Calculated properties

gaseous Ti(C5Me5)H3, name: trihydrido(pentamethylcyclopentadienyl)titanium by binary-encounter-Bethe (BEB) theory on Hartree-Fock orbitals with an ωB97M-V threshold (remark: not checked against measurements) -> total electron-impact ionization cross section at the peak 27.9 Å², electron energy at the peak of the ionisation cross section 74 eV
gaseous Cr(CO)4(NCMe), name: (acetonitrile)tetracarbonylchromium by binary-encounter-Bethe (BEB) theory on Hartree-Fock orbitals with an ωB97M-V threshold (remark: not checked against measurements; its ionization threshold is unsure) -> total electron-impact ionization cross section at the peak 20.8 Å², electron energy at the peak of the ionisation cross section 92 eV
gaseous ZnCl2(OH2), name: aquadichlorozinc by binary-encounter-Bethe (BEB) theory on Hartree-Fock orbitals with an ωB97M-V threshold (remark: this method missed its lab check) -> total electron-impact ionization cross section at the peak 11.2 Å²
gaseous Si(nBu)F2, name: butyldifluorosilicon by binary-encounter-Bethe (BEB) theory on Hartree-Fock orbitals with an ωB97M-V threshold (remark: this method missed its lab check) -> total electron-impact ionization cross section at the peak 14.4 Å²
gaseous AuCl(NH3), name: amminechlorogold by binary-encounter-Bethe (BEB) theory on G0W0 levels//ωB97X-D3(BJ) (remark: not checked against measurements) -> total electron-impact ionization cross section at the peak 14.4 Å², electron energy at the peak of the ionisation cross section 72 eV
gaseous InMe2(NMe3), name: dimethyl(trimethylamine)indium by binary-encounter-Bethe (BEB) theory on Hartree-Fock orbitals with an ωB97M-V threshold (remark: this method missed its lab check) -> total electron-impact ionization cross section at the peak 20.9 Å²
gaseous AlMe3(NH3), name: amminetrimethylaluminium by binary-encounter-Bethe (BEB) theory on Hartree-Fock orbitals with an ωB97M-V threshold (remark: this method missed its lab check) -> total electron-impact ionization cross section at the peak 16.0 Å²
gaseous PtCl(CO), name: carbonylchloroplatinum by binary-encounter-Bethe (BEB) theory on G0W0 levels//ωB97X-D3(BJ) (remark: not checked against measurements) -> total electron-impact ionization cross section at the peak 12.9 Å², electron energy at the peak of the ionisation cross section 76 eV
gaseous YEt2(OH), name: diethyl(hydroxo)yttrium by binary-encounter-Bethe (BEB) theory on G0W0 levels//ωB97X-D3(BJ) (remark: not checked against measurements) -> total electron-impact ionization cross section at the peak 20.2 Å², electron energy at the peak of the ionisation cross section 71 eV
gaseous TiCl3(Me-amd), name: trichloro(N,N'-dimethylacetamidinato)titanium by binary-encounter-Bethe (BEB) theory on G0W0 levels//ωB97X-D3(BJ) (remark: not checked against measurements) -> total electron-impact ionization cross section at the peak 29.2 Å², electron energy at the peak of the ionisation cross section 72 eV
gaseous NbH3, name: niobium trihydride by binary-encounter-Bethe (BEB) theory on G0W0 levels//ωB97X-D3(BJ) (remark: not checked against measurements; a structure keeps a stray imaginary mode) -> total electron-impact ionization cross section at the peak 7.84 Å², electron energy at the peak of the ionisation cross section 58 eV
gaseous BCl2(hmds), name: (bis(trimethylsilyl)amino)dichloroborane by binary-encounter-Bethe (BEB) theory on Hartree-Fock orbitals with an ωB97M-V threshold (remark: this method missed its lab check) -> total electron-impact ionization cross section at the peak 32.0 Å²
gaseous V(OMe)3, name: trimethoxovanadium by binary-encounter-Bethe (BEB) theory on G0W0 levels//ωB97X-D3(BJ) (remark: not checked against measurements) -> total electron-impact ionization cross section at the peak 19.0 Å², electron energy at the peak of the ionisation cross section 83 eV
gaseous cyclohexanone by binary-encounter-Bethe (BEB) theory on G0W0 levels//ωB97X-D3(BJ) (remark: this method missed its lab check) -> total electron-impact ionization cross section at the peak 16.9 Å²
gaseous Ge(NH2)3, name: triamidogermanium by binary-encounter-Bethe (BEB) theory on G0W0 levels//ωB97X-D3(BJ) (remark: this method missed its lab check) -> total electron-impact ionization cross section at the peak 12.4 Å²
gaseous FeF2(CO)4, name: tetracarbonyldifluoroiron by binary-encounter-Bethe (BEB) theory on G0W0 levels//ωB97X-D3(BJ) (remark: not checked against measurements; a ground state's spin is unsure) -> total electron-impact ionization cross section at the peak 18.0 Å², electron energy at the peak of the ionisation cross section 104 eV
gaseous SbH3, name: antimony trihydride by binary-encounter-Bethe (BEB) theory on Hartree-Fock orbitals with an ωB97M-V threshold (remark: this method missed its lab check) -> total electron-impact ionization cross section at the peak 6.08 Å²
gaseous GeCl3(NHMe), name: trichloro(methylamino)germane by binary-encounter-Bethe (BEB) theory on Hartree-Fock orbitals with an ωB97M-V threshold (remark: this method missed its lab check) -> total electron-impact ionization cross section at the peak 16.4 Å²
gaseous In(OMe)3, name: trimethoxoindium by binary-encounter-Bethe (BEB) theory on G0W0 levels//ωB97X-D3(BJ) (remark: this method missed its lab check) -> total electron-impact ionization cross section at the peak 18.9 Å²
gaseous As(O)H, name: hydridooxoarsenic by binary-encounter-Bethe (BEB) theory on G0W0 levels//ωB97X-D3(BJ) (remark: this method missed its lab check) -> total electron-impact ionization cross section at the peak 5.70 Å²
gaseous CuCl(PH3), name: chloro(phosphine)copper by binary-encounter-Bethe (BEB) theory on G0W0 levels//ωB97X-D3(BJ) (remark: not checked against measurements) -> total electron-impact ionization cross section at the peak 11.4 Å², electron energy at the peak of the ionisation cross section 86 eV
gaseous GaClI, name: chloroiodogallium by binary-encounter-Bethe (BEB) theory on G0W0 levels//ωB97X-D3(BJ) (remark: this method missed its lab check) -> total electron-impact ionization cross section at the peak 12.0 Å²
gaseous WO2H(OiPr), name: hydrido(isopropoxo)dioxotungsten by binary-encounter-Bethe (BEB) theory on G0W0 levels//ωB97X-D3(BJ) (remark: not checked against measurements) -> total electron-impact ionization cross section at the peak 17.7 Å², electron energy at the peak of the ionisation cross section 84 eV
gaseous H3PO4, name: phosphoric acid by binary-encounter-Bethe (BEB) theory on Hartree-Fock orbitals with an ωB97M-V threshold (remark: this method missed its lab check) -> total electron-impact ionization cross section at the peak 8.72 Å²